First-principles data

| Formula | Symmetry | Functional | Remark | Formation energy per atom [eV per atom] | expt. |
|---|---|---|---|---|---|
| MnP-type PdSi | Pnma | PBEsol | - | -0.63 | formation enthalpy -57.7 kJ/mol (298 K) |
| orthorhombic Ge4 S3 Te1 | Amm2, No. 38 | r2SCAN | - | -0.10 | - |
| rhombohedral Hf1 Nb1 Se6 Zr1 | R3, No. 146 | r2SCAN+D3(BJ) | - | -1.32 | - |
| rhombohedral P1 Te1 Y1 Zn1 | R-3m, No. 166 | rev-vdW-DF2 | - | -0.89 | - |
| tetragonal O1 Se1 Zn2 | P-4m2, No. 115 | r2SCAN | - | -1.11 | - |
| orthorhombic Al2 Ru1 | Cmcm, No. 63 | RPA@r2SCAN | - | -0.63 | - |
| rhombohedral In4 N1 P1 Sb2 | R3m, No. 160 | PBEsol | - | 0.14 | - |
| CaPdIn4 | Cmcm | LDA | doubtful: it includes the strain energy of another functional's geometry | -0.50 | - |